Calculated properties

Crystal	Space group	Theory	Result
La3ZnO6	Cmc2_1, No. 36	DFT (r2SCAN)	density 6.02 g/cm³; energy above competing phases 89 meV/atom; cohesive energy 6.05 eV/atom; states at Fermi level 0.25 per eV per atom
Cs3CoI5	Pnma	r²SCAN+U+rVV10	density 4.37 g/cm³; energy above competing phases -3 meV/atom
Pd5InAs	P4/mmm, No. 123	DFT (r2SCAN)	density 10.60 g/cm³; energy above competing phases -43 meV/atom; cohesive energy 4.21 eV/atom; states at Fermi level 0.15 per eV per atom
K4MnF6	R-3c, No. 167	r²SCAN+U	density 2.89 g/cm³; energy above competing phases 8 meV/atom